Compound  Case  Method  NQCC of ¹¹⁵In [MHz]  Asymmetry parameter of the electric-field-gradient (EFG) tensor  Integrated spin magnetization in the atom's Voronoi volume [electrons]  s-orbital spin population in the atom's PAW sphere [electrons]  l = 1 component of the spin population in the atom's PAW sphere [electrons]  Integrated d spin density inside the atomic PAW sphere [electrons]
bixbyite In2O3  Ti–C complex (Ti_In–C_O), charge +2, spin 1/2, on the In site with 6 O at a mean 2.19 Å, about C1 symmetry, nucleus: In with 5 O at 2.09 to 2.18 Å, 3.5 Å from the atom with the most spin  DFT-HSE06  313  0.23  0.004  0.001  0.002  0.001